Computed values

ordered Mg$_{0.5}$Cd$_{0.5}$Se$_2$ (#14) | r2SCAN+rVV10 | formation energy: -0.73 eV per atom
Cu5 Ge1 Na10 O20 Ti4 (#12) | r2SCAN+U | formation energy: -2.07 eV per atom
V3RhN (Pm-3m) | r2SCAN meta-GGA | formation energy: -0.76 eV per atom
N3 Ta1 Zr1 (#148) | r2SCAN meta-GGA | formation energy: -1.47 eV per atom
Lu2CdO4 (Fd-3m) | r2SCAN meta-GGA | formation energy: -3.06 eV per atom
K2Si2O5 (Pbcn) | HSE06 hybrid DFT | formation energy: -2.60 eV per atom; vs experiment: K2Si2O5 (phase not stated): formation enthalpy -574.7 kcal/mol (single crystal, 298 K)
Cs2 Cu1 Nb1 Te4 (#5) | r2SCAN meta-GGA | formation energy: -0.85 eV per atom
As3 O6 Sb1 (#161) | r2SCAN meta-GGA | formation energy: -1.23 eV per atom
Nb6 Pb1 Pt1 (#200) | r2SCAN meta-GGA | formation energy: -0.16 eV per atom
CuBe3GaO5 (R3m) | r2SCAN meta-GGA | formation energy: -2.34 eV per atom
Al3 Be1 Mg2 (#194) | r2SCAN meta-GGA | formation energy: 0.04 eV per atom
Ni9 Sr1 (#147) | r2SCAN meta-GGA | formation energy: 0.03 eV per atom
Co4 Fe1 Hf1 Mn2 (#123) | r2SCAN meta-GGA | formation energy: -0.26 eV per atom
tolovkite (IrSbS) (#198) | HSE06 hybrid DFT | formation energy: -0.67 eV per atom
Bi1 Te2 Zr3 (#189) | r2SCAN meta-GGA | formation energy: -0.80 eV per atom
Be4 Ge1 O6 (#143) | HSE06 hybrid DFT | formation energy: -2.46 eV per atom
silver chromium thiophosphate (AgCrP$_2$S$_6$) (#163) | r2SCAN meta-GGA | formation energy: -0.48 eV per atom
B1 Be1 Mg1 N1 (#164) | r2SCAN meta-GGA | formation energy: -0.78 eV per atom
Co1 Sb1 Se1 (#198) | r2SCAN+rVV10 | formation energy: -0.31 eV per atom
NaSbSe2 (R-3m) | r2SCAN+rVV10 | formation energy: -0.73 eV per atom
BeSiAs2 (P-4m2) | r2SCAN meta-GGA | formation energy: -0.29 eV per atom
Al1 Ge1 Y1 (#194) | r2SCAN meta-GGA | formation energy: -0.66 eV per atom
Ga3 N3 O1 Zn1 (#160) | r2SCAN meta-GGA | formation energy: -0.87 eV per atom
Ba1 Ho2 O5 Pd1 (#127) | r2SCAN meta-GGA | formation energy: -3.00 eV per atom